Simulation summary

As measured, Mn0.50Zn0.50 (alloy, β1, CsCl type, Pm-3m) has an ordered moment of 3.4 μB (for Mn, canted, total Mn moment, neutron diffraction). mBEEF gives tetragonal ZnMn in P4/mmm, tetragonal (↑↑↓ spin order) a density of states within about 0.4 eV of the Fermi level of 0.764 states/eV per atom, a spin polarisation near the Fermi level of -32.09 % and a largest spin moment on one atom of 4.026 μB.